{"compound": "reaction Ir(C2H4)2(acac)* → Ir(CH3C(O)CC(CH3)O)(C2H4)2* + H* on Ir(111) precovered with 5.6 CO per nm²", "system": "1.61 nm² cell, acac: acetylacetonate", "method": "harmonic transition-state theory on RPBE//rev-vdW-DF2", "remark": "the barrier may be too high, as the path starts above the reactants' lowest state; may be too fast, as any rise to the separated fragments isn't counted", "log₁₀ of the reaction probability per gas-surface collision at 300 °C, without blocking by the layer": -37.4}